Relaxed structures from a DFT study of a Si vacancy near the interface of SiO2 on Si(111)

They can include metastable forms and reference structures, such as a clean host or a free molecule. Learned potentials proposed many of the starting structures, and made any amorphous part.

A periodic cell (H6O85Si181, charge +2), relaxed in r2SCAN:
272
Lattice="11.5491 0 0 0 13.3358 0 -0.2515 0.7446 30.4363" pbc="T T T"
Si 9.539 3.663 0.527
Si 7.363 0.355 0.616
Si 1.952 3.445 0.71
Si 0.018 6.886 0.705
Si 3.741 6.909 0.703
Si 9.589 10.031 0.669
Si 1.877 10.249 0.66
Si 5.572 10.332 0.652
Si 11.498 0.321 0.767
Si 3.76 0.419 0.778
Si 5.655 3.591 0.785
Si 7.623 6.841 0.831
Si 7.671 2.528 1.425
Si 7.531 9.174 1.38
Si 11.429 2.551 1.461
Si 1.89 5.719 1.497
Si 9.613 5.821 1.499
Si 0.01 9.128 1.513
Si 3.758 9.125 1.514
Si 1.866 12.457 1.456
Si 5.657 5.813 1.569
Si 5.63 12.484 1.555
Si 3.815 2.516 1.763
Si 9.599 12.493 3.563
Si 7.654 2.48 3.804
Si 11.481 2.513 3.83
Si 7.618 9.161 3.767
Si 1.874 12.493 3.821
Si 1.878 5.776 3.855
Si 5.69 5.82 3.901
Si 9.594 5.805 3.85
Si 11.493 9.142 3.854
Si 3.783 9.151 3.86
Si 5.707 12.507 3.89
Si 3.797 2.501 4.049
Si 9.571 1.329 4.539
Si 7.691 11.398 4.515
Si 11.463 11.396 4.545
Si 7.647 4.707 4.607
Si 1.865 8.015 4.619
Si 9.543 8.044 4.594
Si 5.714 8.055 4.633
Si 3.78 11.375 4.644
Si 1.835 1.367 4.653
Si 5.747 1.38 4.68
Si 3.787 4.73 4.735
Si 11.498 4.708 4.664
Si 9.568 1.346 6.933
Si 7.675 11.382 6.914
Si 11.468 11.387 6.931
Si 1.845 1.363 7.013
Si 5.74 1.37 7.023
Si -0.051 4.705 7.006
Si 7.65 4.709 6.965
Si 1.866 8.029 6.971
Si 9.556 8.045 6.967
Si 5.725 8.053 6.987
Si 3.785 11.38 6.997
Si 3.793 4.72 7.06
Si 9.564 3.579 7.73
Si 1.841 10.258 7.729
Si 5.735 10.283 7.739
Si 7.659 0.242 7.76
Si 11.467 0.247 7.777
Si 3.791 0.268 7.787
Si 1.861 3.59 7.794
Si 5.736 3.601 7.774
Si -0.063 6.936 7.763
Si 3.794 6.949 7.785
Si 7.639 6.93 7.774
Si 9.568 10.267 7.755
Si 1.867 3.594 10.14
Si 5.746 3.599 10.118
Si 9.567 3.59 10.09
Si -0.047 6.937 10.122
Si 3.797 6.937 10.129
Si 7.64 6.935 10.14
Si 1.838 10.251 10.091
Si 5.733 10.279 10.108
Si 9.571 10.271 10.129
Si -0.084 13.582 10.142
Si 7.65 13.579 10.119
Si 3.793 0.268 10.154
Si -0.075 2.482 10.888
Si 3.815 2.516 10.897
Si 7.662 2.464 10.888
Si 1.877 5.819 10.918
Si 5.708 5.811 10.919
Si 9.578 5.821 10.878
Si -0.073 9.144 10.945
Si 3.785 9.168 10.863
Si 7.649 9.167 10.916
Si 1.852 12.461 10.883
Si 5.724 12.486 10.931
Si 9.543 12.478 10.964
Si -0.069 2.486 13.234
Si 3.83 2.543 13.244
Si 7.678 2.462 13.239
Si 9.598 5.828 13.229
Si 3.779 9.164 13.21
Si 1.843 12.445 13.232
Si 1.892 5.818 13.281
Si 5.702 5.799 13.279
Si -0.085 9.135 13.325
Si 7.654 9.171 13.282
Si 5.723 12.487 13.301
Si 9.517 12.487 13.342
Si 1.899 1.371 13.847
Si 7.679 4.696 13.938
Si 5.73 1.403 14.023
Si -0.04 4.703 14.028
Si 5.709 8.049 13.952
Si 3.782 11.363 14.03
Si 9.587 1.387 14.125
Si 1.884 8.04 14.053
Si 9.525 8.01 14.128
Si -0.105 11.372 14.076
Si 3.783 4.729 14.193
Si 7.603 11.356 14.198
Si 1.938 1.347 16.132
Si 7.707 4.66 16.252
Si 5.701 8.048 16.271
Si 5.724 1.415 16.366
Si -0.005 4.718 16.377
Si 1.895 8.044 16.41
Si 3.75 11.35 16.379
Si 11.383 11.364 16.435
Si 9.616 1.411 16.519
Si 9.487 7.944 16.525
Si 3.785 4.735 16.641
Si 7.56 11.335 16.625
Si 3.808 13.59 17.04
Si 1.778 10.281 17.106
Si 0.08 13.623 17.077
Si 1.827 3.454 17.16
Si 5.816 3.642 17.162
Si 9.631 3.683 17.244
Si 7.458 6.791 17.163
Si -0.026 6.934 17.171
Si 7.617 13.651 17.178
Si 3.864 7.054 17.319
Si 5.567 10.159 17.289
Si 9.502 10.157 17.315
H 3.758 13.631 18.52
O 0.555 0.455 18.658
O 1.54 2.997 18.736
O 6.923 6.469 18.716
O 1.663 10.323 18.738
O 7.422 0.549 18.8
O 6.165 3.87 18.768
O 9.746 3.918 18.882
O 4.146 7.443 18.923
O 5.251 9.853 18.9
O 9.564 9.921 18.96
Si 0.172 6.841 19.504
Si 1.2 1.64 19.561
Si 6.578 5.17 19.657
H 1.209 5.854 19.886
Si 4.542 8.73 19.868
O 10.251 6.301 20.032
O 7.979 11.665 20.039
O 0.601 8.304 20.117
Si 9.538 4.841 20.212
Si 1.62 9.576 20.163
Si 8.025 13.272 20.152
O 2.532 1.099 20.298
Si 8.908 10.384 20.366
O 9.534 13.788 20.355
O 7.945 4.909 20.478
O 3.146 9.195 20.537
O 0.116 1.933 20.716
O 5.322 5.366 20.673
O 5.538 8.496 21.148
O 7.997 9.255 21.071
O 1.123 10.663 21.241
Si 10.635 0.914 21.436
O 10.052 10.767 21.419
O 7.18 13.745 21.41
O 10.181 4.194 21.526
O 4.758 1.399 21.58
Si 3.159 1.475 21.729
Si -0.117 11.322 22.016
O -0.134 12.936 21.953
Si 6.713 9.178 22.055
O 2.716 2.977 22.161
Si 5.195 5.515 22.279
Si 6.04 0.887 22.402
O 10.006 1.802 22.645
O 1.394 6.83 22.574
O 6.306 10.653 22.602
O 6.646 6.098 22.681
O 3.946 6.453 22.745
Si 10.439 3.36 22.869
H 0.587 7.205 22.934
O 2.624 13.795 22.887
O 5.116 4.12 23.101
O 6.656 2.041 23.339
O 0.422 3.429 23.295
O 5.586 13.022 23.36
Si 1.991 3.41 23.55
O 7.088 8.425 23.465
Si 2.559 6.361 23.597
O -0.018 10.878 23.557
Si 6.039 11.583 23.889
Si 7.014 6.907 24.011
Si 6.012 3.271 24.136
O 9.67 4.034 24.108
O 2.45 4.835 24.093
Si 2.259 0.738 24.447
O 2.36 2.327 24.698
O 8.407 6.347 24.656
O 4.821 11.062 24.813
O 0.734 13.661 24.762
O 7.208 4.068 24.853
O 2.287 10.893 24.937
O 7.341 11.744 24.867
H 9.842 13.105 24.902
O 2.394 7.189 24.996
Si 0.704 10.599 24.956
Si 8.637 4.777 25.06
O 5.779 6.625 25.052
O 5.053 2.771 25.345
O 0.56 9.037 25.296
O 3.293 13.262 25.391
Si 3.534 11.672 25.575
Si 11.085 13.062 25.667
Si 1.478 7.963 26.07
O 0.001 11.55 26.063
Si 7.529 11.982 26.451
O 9.126 4.648 26.608
Si 5.696 6.245 26.624
Si 5.035 3.205 26.895
O 8.94 11.337 26.938
O 7.497 13.549 26.861
O 5.696 4.679 27.024
O 0.362 7.143 26.95
O 10.871 13.904 27.036
O 7.023 6.959 27.179
O 2.467 8.629 27.177
O 3.745 11.431 27.172
O 4.345 6.812 27.271
O 6.367 11.249 27.273
O 3.548 3.21 27.518
O 5.867 2.121 27.766
O 8.438 2.441 27.837
O 10.636 9.39 27.826
O 10.901 3.098 27.903
Si 9.406 3.719 27.892
Si 7.269 1.368 27.951
Si 3.744 8.096 28.011
Si 5.004 10.836 27.988
Si -0.121 1.584 28.13
O 1.484 1.656 28.08
O 9.477 7.055 28.063
Si 10.916 7.79 28.052
O 4.887 9.231 28.083
Si 9.3 10.27 28.083
O 8.063 9.227 28.227
Si 7.972 7.609 28.266
Si 2.655 2.584 28.688
O 9.2 4.482 29.318
O 7.305 0.754 29.48
O 0.013 7.601 29.522
O 3.332 7.674 29.511
O 9.44 11.074 29.51
O 5.056 11.401 29.503
O 10.95 1.007 29.601
O 3.541 1.576 29.622
O 1.997 3.802 29.564
H 1.619 10.962 29.607
H 5.271 4.327 29.738
O 7.303 7.224 29.674

A periodic cell (H6O85Si181, charge +2), relaxed in r2SCAN:
272
Lattice="11.5491 0 0 0 13.3358 0 -0.2515 0.7446 30.4363" pbc="T T T"
Si 7.541 0.251 0.535
Si 9.772 3.461 0.546
Si 9.53 10.19 0.469
Si 0.086 6.95 0.635
Si 2.087 3.493 0.725
Si 5.802 3.716 0.736
Si 3.752 7.105 0.732
Si 5.595 10.36 0.72
Si 1.766 10.626 0.741
Si 3.808 0.475 0.824
Si 7.748 6.917 0.783
Si 9.656 12.555 0.782
Si 7.743 2.502 1.328
Si 1.951 5.779 1.446
Si 9.739 5.754 1.42
Si 7.607 9.217 1.419
Si 11.51 9.228 1.365
Si 0.233 2.228 1.454
Si 5.735 5.955 1.48
Si 3.665 9.348 1.547
Si 5.692 12.55 1.541
Si 1.736 12.947 1.537
Si 3.998 2.612 1.724
Si 9.72 12.58 3.416
Si 7.745 2.522 3.717
Si -0.021 9.224 3.735
Si 0.058 2.537 3.79
Si 1.946 5.851 3.803
Si 5.776 5.905 3.824
Si 9.674 5.855 3.776
Si 7.682 9.237 3.77
Si 1.94 12.612 3.845
Si 3.816 9.245 3.869
Si 5.782 12.559 3.864
Si 3.895 2.57 4.012
Si 9.674 1.386 4.485
Si 7.728 4.756 4.537
Si 9.618 8.1 4.546
Si -0.013 11.468 4.501
Si 7.805 11.489 4.459
Si 5.851 1.442 4.65
Si 0.031 4.751 4.6
Si 1.894 8.094 4.572
Si 5.772 8.135 4.604
Si 3.848 11.469 4.644
Si 1.943 1.455 4.709
Si 3.877 4.813 4.679
Si 9.637 1.397 6.871
Si 7.715 4.759 6.9
Si 1.905 8.086 6.926
Si 9.62 8.094 6.92
Si -0.024 11.437 6.877
Si 7.747 11.446 6.855
Si 1.928 1.432 7.038
Si 5.815 1.423 6.99
Si 0.013 4.753 6.951
Si 3.861 4.784 7.008
Si 5.777 8.11 6.954
Si 3.843 11.441 6.988
Si -0.011 0.298 7.749
Si 7.742 0.297 7.736
Si 9.633 3.627 7.689
Si 5.809 3.66 7.739
Si -0.003 6.98 7.736
Si 7.704 6.981 7.732
Si 1.897 10.315 7.707
Si 5.813 10.348 7.707
Si 9.634 10.32 7.722
Si 3.876 0.326 7.79
Si 1.936 3.665 7.781
Si 3.848 7.013 7.752
Si 9.621 3.632 10.048
Si -0.03 0.286 10.109
Si 3.854 0.31 10.146
Si 7.71 0.285 10.088
Si 1.923 3.648 10.12
Si 5.801 3.645 10.082
Si 0.005 6.975 10.093
Si 3.846 6.984 10.096
Si 7.694 6.972 10.101
Si 1.889 10.291 10.065
Si 5.792 10.322 10.074
Si 9.624 10.311 10.092
Si 3.846 9.218 10.842
Si -0.014 2.525 10.866
Si 7.723 2.508 10.866
Si 3.878 2.565 10.886
Si 1.938 5.868 10.909
Si 5.764 5.857 10.897
Si 9.637 5.859 10.861
Si -0.017 9.185 10.925
Si 7.711 9.205 10.893
Si 1.911 12.503 10.874
Si 5.793 12.529 10.918
Si 9.606 12.517 10.948
Si -0.024 2.516 13.211
Si 7.722 2.491 13.214
Si 3.877 2.578 13.23
Si 9.647 5.855 13.211
Si 3.826 9.197 13.188
Si 1.886 12.471 13.222
Si 1.941 5.847 13.265
Si 5.743 5.83 13.258
Si -0.04 9.161 13.302
Si 7.703 9.194 13.255
Si 5.773 12.519 13.281
Si 9.563 12.514 13.321
Si 1.951 1.403 13.843
Si 7.729 4.729 13.925
Si 5.759 8.082 13.943
Si 5.784 1.437 14.026
Si 0.018 4.731 14.028
Si 1.94 8.071 14.042
Si 3.84 11.397 14.024
Si 9.636 1.418 14.113
Si 9.58 8.039 14.124
Si -0.059 11.395 14.08
Si 3.835 4.761 14.199
Si 7.655 11.38 14.181
Si 1.969 1.356 16.126
Si 7.739 4.68 16.233
Si 5.735 8.064 16.259
Si 5.76 1.437 16.369
Si 0.041 4.732 16.378
Si 1.934 8.054 16.392
Si 3.794 11.372 16.371
Si 11.4 11.361 16.439
Si 9.643 1.428 16.502
Si 9.533 7.955 16.519
Si 3.813 4.747 16.649
Si 7.587 11.344 16.596
Si 1.829 10.296 17.088
Si 0.112 13.624 17.064
Si 3.847 13.614 17.054
Si 1.864 3.447 17.193
Si 5.864 3.671 17.176
Si 9.67 3.71 17.235
Si 7.505 6.817 17.156
Si 0.027 6.951 17.189
Si 7.657 13.654 17.177
Si 3.91 7.076 17.332
Si 5.609 10.169 17.305
Si 9.511 10.162 17.341
H 3.784 13.668 18.535
O 0.565 13.771 18.643
O 6.965 6.51 18.701
O 1.753 10.314 18.712
O 7.448 0.501 18.791
O 1.579 2.956 18.756
O 6.221 3.916 18.773
O 9.763 3.958 18.862
O 4.186 7.466 18.928
O 5.312 9.854 18.913
O 9.481 9.914 18.976
Si 0.242 6.862 19.53
Si 1.189 1.606 19.583
Si 6.629 5.221 19.664
H 1.292 5.884 19.897
Si 4.6 8.739 19.897
O 10.326 6.31 20.043
O 0.664 8.333 20.12
O 7.922 11.642 20.133
Si 9.583 4.864 20.213
Si 1.685 9.605 20.157
Si 7.973 13.253 20.194
O 2.47 1.016 20.364
Si 8.886 10.374 20.419
O 9.483 13.75 20.42
O 7.995 4.978 20.479
O 3.204 9.223 20.552
O 0.058 1.915 20.681
O 5.385 5.431 20.679
O 5.587 8.479 21.172
O 8.038 9.234 21.186
O 1.17 10.738 21.168
O 10.099 10.775 21.375
O 7.052 13.808 21.357
Si 10.613 0.899 21.459
O 10.206 4.156 21.493
O 4.63 1.419 21.694
Si 3.028 1.41 21.828
Si -0.077 11.325 21.992
O -0.133 12.939 21.981
O 2.5 2.896 22.208
Si 6.733 9.133 22.151
Si 5.221 5.486 22.292
Si 5.948 0.872 22.431
O 10.014 1.79 22.668
O 3.964 6.407 22.75
O 1.406 6.821 22.673
O 6.312 10.598 22.69
O 6.64 6.039 22.812
Si 10.343 3.372 22.887
O 5.121 4.044 23.003
O 2.477 13.732 22.979
H 0.684 7.3 23.087
O 5.491 12.948 23.297
O 6.604 1.97 23.413
O 0.272 3.584 23.441
O 0.059 10.79 23.489
Si 1.845 3.384 23.613
Si 2.602 6.296 23.637
O 7.055 8.358 23.56
Si 6.005 11.577 23.935
O 9.361 3.986 23.98
O 2.481 4.761 24.093
Si 5.893 3.209 24.152
Si 6.95 6.854 24.161
Si 2.153 0.676 24.559
O 2.121 2.273 24.747
O 8.311 6.258 24.838
Si 0.735 10.475 24.904
O 4.812 11.056 24.885
O 7.298 11.867 24.879
O 7.019 3.992 25.019
O 2.279 10.917 24.985
Si 8.501 4.654 25.139
O 2.539 7.075 25.061
O 0.693 8.886 25.135
O 0.71 13.504 25.054
O 4.742 2.705 25.171
O 5.723 6.606 25.219
H 9.846 13.214 25.347
O 3.308 13.28 25.427
Si 3.526 11.687 25.639
O -0.107 11.261 26.02
Si 11.105 12.844 25.989
Si 1.56 7.881 26.057
Si 7.539 12.094 26.464
O 9.198 4.389 26.582
Si 5.554 6.027 26.741
Si 4.597 2.978 26.759
O 0.435 7.053 26.905
O 8.895 11.299 26.863
O 7.611 13.671 26.864
O 5.159 4.483 26.975
O 2.505 8.638 27.137
O 3.729 11.477 27.236
O 6.359 11.443 27.331
O 3.1 2.822 27.376
O 6.996 6.321 27.419
O 5.478 1.835 27.484
O 4.363 6.803 27.474
O 7.987 8.905 27.471
O 10.561 9.221 27.6
O 11.122 13.269 27.554
Si 9.153 10.007 27.796
Si 6.958 1.402 27.907
O 10.369 2.391 27.915
Si 9.215 3.513 27.945
O 4.964 9.281 27.936
O 7.795 2.768 28.011
O 9.51 6.859 27.984
Si 10.914 7.67 27.961
Si 3.785 8.186 28.02
Si 5.026 10.893 28.011
Si 7.981 7.396 28.086
Si 11.11 1.138 28.612
O 1.093 1.602 28.834
Si 2.448 2.489 28.817
O 9.441 4.343 29.333
O 9.105 10.527 29.327
O 6.931 0.752 29.384
O 0.006 7.606 29.442
O 3.335 7.976 29.548
O 2.108 3.912 29.556
O 7.471 7.547 29.598
O 5.061 11.33 29.557
O 3.526 1.593 29.652
H 5.352 4.414 29.696
H 1.621 11.363 29.688
O 10.374 13.982 30.009

A periodic cell (H6O85Si181, charge +2), relaxed in r2SCAN:
272
Lattice="11.5491 0 0 0 13.3358 0 -0.2515 0.7446 30.4363" pbc="T T T"
Si 9.555 3.646 0.52
Si 9.765 10.31 0.48
Si 7.152 0.42 0.57
Si 1.984 3.458 0.685
Si 0.071 6.862 0.651
Si 3.792 6.944 0.72
Si 1.946 10.22 0.704
Si 5.67 10.329 0.677
Si 3.594 0.386 0.815
Si 5.675 3.605 0.768
Si 7.725 6.983 0.798
Si 10.775 12.541 0.879
Si 7.689 2.525 1.424
Si 0.024 9.087 1.419
Si 7.735 9.325 1.375
Si 11.485 2.641 1.451
Si 1.934 5.73 1.476
Si 9.665 5.828 1.481
Si 5.758 5.867 1.505
Si 1.651 12.437 1.466
Si 3.848 9.144 1.553
Si 5.506 12.485 1.575
Si 3.828 2.518 1.747
Si 9.724 12.626 3.457
Si 7.691 9.241 3.746
Si 7.685 2.509 3.803
Si -0.026 2.562 3.794
Si 1.919 5.821 3.832
Si 9.632 5.844 3.828
Si 5.746 5.874 3.85
Si -0.021 9.179 3.777
Si 1.895 12.509 3.812
Si 3.838 9.187 3.881
Si 5.748 12.539 3.891
Si 3.823 2.545 4.03
Si 9.625 1.394 4.54
Si 11.494 11.424 4.537
Si 7.792 11.489 4.452
Si 1.867 1.397 4.635
Si 7.684 4.746 4.582
Si 1.896 8.066 4.596
Si 5.789 8.107 4.61
Si 9.595 8.093 4.574
Si 3.818 11.416 4.645
Si 5.773 1.417 4.669
Si -0.006 4.766 4.651
Si 3.84 4.782 4.701
Si 9.607 1.395 6.921
Si 7.687 4.744 6.944
Si 1.901 8.065 6.95
Si 9.599 8.081 6.947
Si -0.051 11.413 6.914
Si 7.726 11.438 6.862
Si 1.879 1.398 6.995
Si 5.771 1.405 7.011
Si -0.013 4.743 6.992
Si 3.835 4.763 7.029
Si 5.777 8.092 6.965
Si 3.818 11.413 6.992
Si 7.7 0.283 7.745
Si 9.602 3.62 7.722
Si 1.873 10.292 7.72
Si 5.789 10.328 7.706
Si 9.598 10.305 7.74
Si -0.046 0.278 7.762
Si 3.823 0.302 7.777
Si 1.905 3.628 7.774
Si 5.773 3.638 7.757
Si -0.023 6.976 7.752
Si 3.839 6.992 7.76
Si 7.684 6.963 7.758
Si -0.052 0.273 10.125
Si 3.822 0.295 10.143
Si 7.682 0.273 10.102
Si 1.901 3.625 10.121
Si 5.777 3.629 10.101
Si 9.599 3.623 10.078
Si -0.013 6.964 10.111
Si 3.833 6.97 10.107
Si 7.677 6.96 10.125
Si 1.868 10.277 10.08
Si 5.772 10.31 10.081
Si 9.599 10.299 10.112
Si 3.823 9.201 10.846
Si -0.039 2.51 10.873
Si 3.848 2.544 10.886
Si 7.695 2.494 10.876
Si 1.916 5.849 10.904
Si 5.742 5.841 10.905
Si 9.616 5.849 10.876
Si -0.043 9.174 10.934
Si 7.682 9.192 10.903
Si 1.882 12.488 10.879
Si 5.758 12.514 10.918
Si 9.576 12.506 10.953
Si -0.04 2.506 13.219
Si 7.704 2.483 13.225
Si 3.856 2.563 13.232
Si 9.63 5.849 13.226
Si 3.808 9.186 13.195
Si 1.867 12.462 13.228
Si 1.923 5.838 13.268
Si 5.727 5.82 13.266
Si -0.059 9.154 13.314
Si 7.682 9.187 13.267
Si 5.749 12.507 13.288
Si 9.543 12.506 13.329
Si 1.928 1.391 13.844
Si 7.708 4.719 13.928
Si 5.737 8.07 13.945
Si 5.759 1.424 14.019
Si -0.004 4.721 14.026
Si 1.916 8.062 14.044
Si 3.812 11.384 14.029
Si 9.616 1.408 14.112
Si 9.556 8.032 14.129
Si -0.081 11.388 14.078
Si 3.813 4.748 14.19
Si 7.631 11.371 14.184
Si 1.957 1.353 16.128
Si 7.725 4.674 16.239
Si 5.72 8.057 16.264
Si 5.745 1.427 16.362
Si 0.024 4.726 16.377
Si 1.917 8.056 16.402
Si 3.771 11.364 16.38
Si 11.391 11.366 16.439
Si 9.635 1.422 16.503
Si 9.512 7.954 16.527
Si 3.802 4.741 16.641
Si 7.575 11.338 16.605
Si 3.831 13.606 17.048
Si 1.801 10.294 17.107
Si 0.099 13.625 17.07
Si 1.85 3.45 17.178
Si 5.844 3.657 17.165
Si 9.652 3.699 17.23
Si 7.483 6.806 17.16
Si 0.004 6.944 17.176
Si 7.642 13.65 17.162
Si 3.887 7.065 17.32
Si 5.588 10.165 17.295
Si 9.507 10.163 17.337
H 3.773 13.661 18.529
O 1.571 2.974 18.75
O 6.945 6.488 18.71
O 1.69 10.335 18.737
O 0.562 13.782 18.651
O 7.443 0.518 18.781
O 6.197 3.89 18.767
O 9.752 3.94 18.863
O 4.164 7.451 18.923
O 5.281 9.852 18.905
O 9.519 9.93 18.981
Si 0.206 6.853 19.512
Si 1.195 1.623 19.575
Si 6.607 5.191 19.659
H 1.246 5.871 19.894
Si 4.567 8.733 19.877
O 10.285 6.309 20.029
O 0.627 8.32 20.116
O 7.94 11.654 20.108
Si 9.562 4.854 20.203
Si 1.645 9.593 20.166
Si 7.993 13.264 20.166
O 2.491 1.054 20.353
Si 8.893 10.382 20.408
O 9.505 13.761 20.389
O 7.972 4.942 20.48
O 3.171 9.211 20.538
O 0.08 1.926 20.696
O 5.36 5.387 20.681
O 8.012 9.246 21.145
O 5.556 8.482 21.156
O 1.141 10.683 21.236
Si 10.621 0.905 21.443
O 10.07 10.77 21.42
O 7.091 13.802 21.354
O 10.206 4.173 21.493
O 4.671 1.445 21.666
Si 3.07 1.457 21.802
Si -0.102 11.326 22.024
O -0.13 12.94 21.967
Si 6.707 9.157 22.104
O 2.571 2.951 22.195
Si 5.205 5.495 22.287
Si 5.99 0.906 22.407
O 1.402 6.857 22.617
O 6.28 10.629 22.636
O 10.003 1.794 22.65
O 3.955 6.435 22.734
O 6.637 6.06 22.765
Si 10.37 3.367 22.868
H 0.638 7.29 23.005
O 2.524 13.785 22.966
O 5.097 4.086 23.074
O 5.537 13.009 23.318
O 6.655 2.031 23.354
O 0.313 3.525 23.404
O 7.039 8.394 23.521
Si 1.891 3.42 23.594
Si 2.583 6.352 23.606
O 0.01 10.87 23.558
Si 6.009 11.597 23.894
O 9.449 4.008 24.005
Si 5.946 3.233 24.148
O 2.445 4.826 24.093
Si 6.961 6.885 24.101
Si 2.185 0.737 24.537
O 2.23 2.333 24.74
O 8.338 6.309 24.765
O 4.812 11.092 24.849
O 7.316 11.816 24.844
O 7.078 4.036 24.981
O 2.503 7.168 25.012
Si 0.725 10.556 24.954
O 2.29 10.925 24.973
O 0.698 13.634 24.975
Si 8.544 4.717 25.098
H 9.834 13.118 25.076
O 4.889 2.657 25.233
O 5.741 6.62 25.165
O 0.637 8.974 25.22
O 3.285 13.296 25.441
Si 3.532 11.704 25.621
Si 11.06 12.963 25.852
Si 1.542 7.93 26.054
O -0.02 11.424 26.093
Si 7.549 12.009 26.428
O 9.187 4.507 26.576
Si 5.594 6.075 26.693
Si 4.741 3.006 26.8
O 8.944 11.284 26.814
O 0.44 7.063 26.9
O 7.574 13.573 26.877
O 5.299 4.514 26.98
O 2.494 8.641 27.163
O 3.763 11.466 27.214
O 6.39 11.316 27.288
O 10.843 13.612 27.325
O 3.239 2.876 27.398
O 7.011 6.459 27.362
O 4.348 6.796 27.39
O 5.606 1.907 27.623
O 8.037 9.006 27.653
O 10.629 9.253 27.651
Si 9.249 10.083 27.845
Si 7.078 1.357 27.918
O 8.055 2.61 27.916
Si 9.271 3.65 27.937
O 9.519 6.908 27.971
Si 10.939 7.683 27.971
Si 3.765 8.139 28.025
O 4.933 9.249 28.022
Si 5.04 10.857 28
O 10.64 2.806 28.059
Si 8.001 7.453 28.124
Si 11.168 1.338 28.477
O 1.218 1.492 28.587
Si 2.494 2.465 28.761
O 9.175 4.51 29.321
O 9.295 10.748 29.322
O 7.082 0.761 29.456
O 2.031 3.835 29.534
O 0.008 7.552 29.458
O 3.329 7.815 29.541
O 5.109 11.368 29.529
O 7.457 7.468 29.632
H 1.732 10.985 29.647
O 3.507 1.558 29.668
H 5.318 4.299 29.718
O 10.475 0.832 29.89
